Computed values

Q: What does rev-vdW-DF2 give for bond cleavage in MoO<sub>2</sub>Cl<sub>2</sub>* forming MoOCl<sub>2</sub>* + O* on Si-terminated tetragonal MoSi<sub>2</sub>(112) after preadsorption of 12.1 O atoms nm⁻² (slab cell with a surface area of 1.24 nm²) (remark: this method puts whole depositions too far uphill; the surface itself rearranges; an adsorbed state may be short-lived; it may split as it lands; the layer rearranges into a higher form than its reference, and a lower one may exist; the layer has a lower arrangement that the search missed; may include a further rebuilding of the surface)?
A: The reaction energy (each species adsorbed separately) is 1.00 eV.

Task: estimate the optB88-vdW//rev-vdW-DF2 result for CHOH on Si-terminated NbSi<sub>2</sub>(10-12) (remark: the same calculation in rev-vdW-DF2 missed its lab check; the surface itself rearranges).
Answer: formation energy (against CH4(g), H2O(g) and H2(g)) 1.33 eV

Task: estimate the PBE0-D3(BJ) result for the gas-phase reaction Ir(EtCp)(cod) → IrH(cod) + cyclo[C(CHCH3)CHCHCHCH] (cod: 1,5-cyclooctadiene) (remark: the same calculation in ωB97M-V missed its lab check on main-group barriers; the saddle lies below the separated products).
Answer: activation enthalpy at 298 K (one step) 309.7 kJ/mol and activation entropy at 298 K and 1 bar (one step) 6 J/(mol K)

Q: What does HISS give for O_i in a-In-Zn-O (In:Zn = 1:3) (peroxo species when q = 0, r(O–Zn) = 1.98, 2.04, 2.42 Å and, for the partner atom, r(O′–Zn) = 1.98, 2.04 Å) (remark: a learned potential made the glass; not checked against measurements, and a related check on crystals missed; one site in one model)?
A: The transition level below conduction band (0/-2) is 0.76 eV and the transition level above valence band (0/-2) is 2.18 eV.

Task: estimate the r²SCAN result for an O atom (bonded to 1 In, 1 Ga and 1 Zn; to 1 In, 1 Ga and 2 Zn without the defect; 2.45 Å from the defect) at an O vacancy holding two H (charge +2; as one H on metal and a hydroxyl; the missing O was bonded to 1 In, 1 Ga and 1 Zn; nearest metals In at 2.0 Å, Ga at 2.0 Å, Zn at 2.5 Å, Zn at 2.9 Å and Ga at 2.9 Å) in a-InGaZnO<sub>4</sub> obtained at a quenching rate of 3 K ps⁻¹ (remark: such values missed their lab check; a learned potential made the glass).
Answer: quadrupole coupling C_Q of ¹⁷O -4.46 MHz and field-gradient asymmetry η 0.76

Task: estimate the HSE06 on r2SCAN+rVV10 geometries result for a freestanding (111) film of cubic-phase CeO<sub>2</sub> (fluorite, space group Fm-3m) with a thickness of 2 cation layers (clean slab) (remark: this method missed its lab check; the k-mesh can miss a band edge).
Answer: ionisation energy (from the bulk band edge, mean of both faces) 7.30 eV

Task: estimate the r²SCAN result for Ni substituting for Al at the metastable form of the coincidence interface of NiAl(110) with N-terminated wurtzite AlN(000-1) (substituting on the most compressed Al site, one antisite atom per 0.93 nm², matched at 8:11 surface cells, rotated by 12.4°, AlN strained by 3.7% and -2.7%) (remark: not checked against measurements; an idealized interface, with no sites tried inside the AlN; the clean interface may be only metastable).
Answer: segregation energy from a substitutional site in bulk NiAl (negative if bound) -0.09 eV

Q: What does HSEsol give for interstitial H next to interstitial O in α-quartz SiO2 (P3221) (in its lowest form at each charge) (remark: the supercell may bias an open shell's anisotropy; not checked against measurements)?
A: The lowest principal value of the elastic dipole (positive if it expands the crystal) (charge 0) is 2.0 eV, the middle principal value of the elastic dipole (positive if it expands the crystal) (charge 0) is 4.0 eV and the highest principal value of the elastic dipole (positive if it expands the crystal) (charge 0) is 5.7 eV.

Task: estimate the ωB97M-V//ωB97X-D3(BJ) result for the gas-phase dissociation TeCl(OiPr)⁻ → Te(OiPr)⁻ + Cl (remark: not checked against measurements).
Answer: dissociation energy at 0 K 2.81 eV

Q: What does LDA give for Zn/Ti co-doped zinc-blende GaN (4.17% Zn and 4.17% Ti, as fractions of cation sites) (zero pressure, one Ga<sub>44</sub>Zn<sub>2</sub>Ti<sub>2</sub>N<sub>48</sub> SQS) (remark: not checked against measurements)?
A: The energy relative to the wurtzite phase is 18.5 meV per formula unit.

Task: estimate the rev-vdW-DF2 result for an ordered monolayer of the amine C18H39N (R-NH2 → RNH2*, R = octadecyl) on adsorbate-free Cu(111) surface (surface density 5.21 molecules per nm², 2 in each cell) (remark: this kind of calculation missed its lab check; such changes were mostly too negative).
Answer: change in work function on coating -2.97 eV

Q: What does r2SCAN+rVV10//rev-vdW-DF2 give for the reaction Mo(PhEt)2* → Mo(cyclo[C(CHCH3)CHCHCHCHCH])(PhEt)* + H* on Mo(110) precovered with 9.1 O per nm² (1.75 nm² cell, PhEt: ethylbenzene) (remark: this method puts whole depositions too far uphill; includes a transfer of charge that depends on the cell, and is probably overstated)?
A: The reaction energy (each species adsorbed separately) is -1.94 eV.